| Crystal | Symmetry | System | Theory | Remark | Result |
|---|---|---|---|---|---|
| ruthenium metal | #194 | freestanding 0.94-nm-diameter nanowire oriented along the [10-10] direction, 24 atoms per unit cell | RPBE on rescaled r²SCAN geometries | not checked against measurements | energy ΔE above the bulk crystalline phase (T = 0 K) 1.064 eV atom⁻¹; excess energy normalized by the nominal surface area at 0 K 2.90 J/m^2 |
| gas-phase formation of Ir(CH3)F5 and Al(CH3)2F from IrF6 and Al(CH3)3 via ligand exchange | - | - | transition-state theory with Eckart tunneling on r²SCAN-D4//ωB97X-D3(BJ) | not checked against measurements; in ωB97M-V at 300 °C it's limited by collisions, so only an upper bound; overstated, as the saddle lies below the reactants; the pair may be trapped as a complex; strong spin-orbit coupling is left out | log10 rate constant (cm3 molecule-1 s-1, 100 °C, high-P limit) -9.5; log10 rate constant (cm3 molecule-1 s-1, 200 °C, high-P limit) -9.5; log10 rate constant (cm3 molecule-1 s-1, 300 °C, high-P limit) -9.4; log10 rate constant (cm3 molecule-1 s-1, 400 °C, high-P limit) -9.4 |
| the reaction MoCl* → Mo* + Cl* on Si-terminated hexagonal MoSi2(10-11) | - | - | harmonic transition-state theory on RPBE//rev-vdW-DF2 | - | log₁₀ of the forward rate constant kf (s⁻¹) at 200 °C -1.6; log₁₀ of the forward rate constant kf (s⁻¹) at 300 °C 0.8; log₁₀ of the forward rate constant kf (s⁻¹) at 400 °C 2.6; log10 of the reverse rate constant in s⁻¹ at 300 °C, per site at unit coverages 10.0 |
| interstitial H in amorphous InGaZnO4 of low density (5.24 g/cm³) | - | 168-atom sample no. 7, Fermi level at the conduction band minimum, against ½H2 | HSE06 (relaxed in HSE06) | a learned potential made the glass; not checked against measurements | site-minimum formation energy, charge +1 -0.81 eV; formation energy at the most stable site in charge state -1 (hydride only at charge -1) 0.26 eV |
| vapor-phase elimination of atomic Cl from SnCl2(OH)2 to give SnCl(OH)2 | - | - | PBE0-D3(BJ)//ωB97X-D3(BJ) | not checked against measurements | dissociation energy at 0 K 3.59 eV |
| O-vacancy defect near the interface of an amorphous Al2O3 film on amorphous In3GaZn2O8 | - | site with 1 Ga, 1 In and 1 Zn neighbors in amorphous In3GaZn2O8, 1.1 Å away from interface 1 | HSE06 | one site in one model | net spin moment, q = +2 0.00 Bohr magnetons; smallest Zn-In spacing across the vacancy for defect charge +2 3.51 Å |
| (20-21) boundary between twin-related grains of WC-type MoP | - | - | r²SCAN + Landauer transport | this method missed its lab check on pure metals' clean boundaries | area-normalized resistance 1.72 fΩ m²; 1 − T̄ (T̄ = mean electron transmission probability) 52.2 %; conductance per area from the Landauer formula 0.3037 ×10¹⁵ S/m² |
| the aqueous oxidation of the Si-Si bond of SiH2(OH)-SiH2CH3 (a cluster model of carbon-doped silicon) by peracetic acid | - | 3 further explicit waters, etchant at 1 mol/L, multistep oxidation | B3LYP-D4/C-PCM | this method missed its lab check | ΔG(lower → upper point) at T = 25 °C using the barrier-determining pair from ωB97M-V 61.4 kJ/mol |
| hexafluoroacetylacetone (enol) adsorbed on chlorinated monoclinic HfO2(-111), with 2.3 terminal Cl and 6.9 bridging Cl per nm² | - | associative (non-dissociative) adsorption at 0.76 nm⁻² | r²SCAN+rVV10 | - | minimum nonbonded C(ads)···Cl(surf) distance 3.31 Å; largest change in carbon-fluorine bond length on adsorption 0.026 Å |
| TiBr adsorbed on N/Ti-terminated TiN(100) | - | - | RPBE//rev-vdW-DF2 | the same calculation in rev-vdW-DF2 missed its lab check | formation energy relative to Ti(s), HBr(g) and H2(g) -0.17 eV |
| bare (100) face of Si with tilted dimers in p(2×2) periodicity | - | one impact of a neutral 12 eV H atom, incident along the normal, aimed at a point 0.1 Å from the middle of the widest gap between the top atoms, on a line that passes 2.00 Å from Si 1.4 Å below the top and 0.10 Å from Si 2.7 Å below the top, slab at 0 K | r²SCAN molecular dynamics | not checked against measurements; one trajectory, not a mean | reflected H kinetic energy 10.15 eV; reflected H energy as a percentage of its incident energy 84.6 %; θf (scattered H, from normal) 23 deg; angular deflection of the scattered hydrogen from its initial direction 157 deg |
| alpha-trisilicon tetranitride | #159 | P on the N site, Wyckoff position 6c, coordinated by 3 Si at an average distance of 1.73 Å | HSE06 | the host's gap may be too narrow | trap level Et − Ev (2+/+) 0.63 eV; trap depth Ec − Et (2+/+) 5.50 eV; trap level Et − Ev (+/0) 0.97 eV; trap depth Ec − Et (+/0) 5.16 eV; trap level Et − Ev (0/2−) 4.98 eV; trap depth Ec − Et (0/2−) 1.16 eV |